First-principles data

At the r²SCAN+rVV10 level, the etch step (*Si)(*SiF)2SiF + H(g) → (*SiF)2SiHF + *Si• (H• breaking the Si-Si back bond) on F-covered Si(110) with one adatom bound to each topmost Si (1.25 nm² slab model) shows a dipole change Δμ per cell along the outward surface normal (adsorbed-product state minus starting surface) of 0.13 e Å.
According to ωB97X-D3(BJ), the gas-phase ligand exchange Rh(acac)(cod) + BH3 → RhH(cod) + BH2OC(CH3)(CHC(CH3)(O)) (acac: acetylacetonate, cod: 1,5-cyclooctadiene) has an entropy of the singlet transition state for step 2 of 2 relative to the separated reactants at 298 K and 1 bar of -148.2 J/(mol K) and a zero-point vibrational energy (ZPVE) of the transition state relative to the separated reactants for singlet step 2 of 2 of 11.4 kJ/mol.
According to HSE06-D3//r²SCAN+rVV10, SiMe3(NHSiMe3) adsorbed on fluorinated α-Al2O3(0001), with 15.3 bridging F per nm² (coverage 0.73 per nm², intact) (remark: not checked against measurements) has an adsorption energy, negative when adsorption is favourable of -0.63 eV.
According to rev-vdW-DF2, a supported Ru_4 cluster on bare m-HfO2(-111) (lowest total energy among the structures sampled, no cluster-surface reaction) (remark: the same calculation in r2SCAN+rVV10 missed its lab check) has an E/atom above the bulk metal of 2.73 eV, a mean adsorption energy per atom relative to free atoms (positive = exothermic) of 4.43 eV and an energy required to break up into separate 2- and 2-atom clusters on the surface of 2.70 eV.